With LAK on r2SCAN geometries, we obtain for an O atom (bonded to 3 In and 1 Zn; 2.89 Å from the defect) at an O vacancy holding one H (charge +1; as H on metal; the missing O was bonded to 2 In and 2 Zn; nearest metals In at 1.9 Å, In at 2.4 Å, Zn at 2.8 Å, Zn at 2.8 Å and Zn at 3.0 Å) in a-InGaZnO4 obtained at a quenching rate of 270 K ps⁻¹ (remark: such values missed their lab check; a learned potential made the glass) a ¹⁷O quadrupole coupling constant (C_Q) of -2.11 MHz.